As$_2$SeTe$_2$ (R$\bar{3}$m) by LDA => CBM effective mass 0.08 m_0
C$_2$As$_4$O$_4$Se$_3$ (C2/c) by LDA => CBM effective mass 1.29 m_0
Mg$_5$Hg$_2$S$_7$ (I$\bar{4}$m2) by PBEsol => CBM effective mass 0.25 m_0
C$_{22}$H$_{12}$N$_2$O$_2$S (P$\bar{1}$), P = 4 GPa by rev-vdW-DF2 (remark: doubtful) => CBM effective mass 4.14 m_0
AgAlS2 (Pna21), +3% uniaxial strain along [001] by PBEsol => CBM effective mass 0.21 m_0
Ge$_6$H$_{18}$F$_2$N$_2$Pd (C2/m) by r2SCAN+rVV10+SOC => CBM effective mass 1.02 m_0
In3Al2PSb4 (C2), -1.5% biaxial strain in the (001) plane by HSE06 => CBM effective mass 0.08 m_0
C$_2$MgN$_2$Se$_2$ (P2$_1$/c) by r2SCAN+D3(BJ) => CBM effective mass 1.25 m_0
CdI2-type SiS$_2$ (P$\bar{3}$m1) by HSE06+D3 => CBM effective mass 0.38 m_0
Ga$_3$AsSeS$_2$ (Cm) by r2SCAN+rVV10 => CBM effective mass 0.37 m_0
chalcopyrite GaAgS$_2$, biaxial ε$_∥$ = +1.6%, (100) plane by r2SCAN => CBM effective mass 0.17 m_0
C$_6$H$_{10}$INO$_2$ (P$\bar{1}$), P = 8 GPa by r2SCAN+rVV10 (remark: doubtful) => CBM effective mass 3.71 m_0